Computed values

At the PET-OMat-S (machine-learned potential) level, theta-Al2Cu (I4/mcm, tetragonal) ((001) biaxial strain, ε = +3%) shows an E(ε) − E(0) of 12.99 meV/atom and a direction-averaged in-plane stress σip (positive for tension) of 4.593 GPa.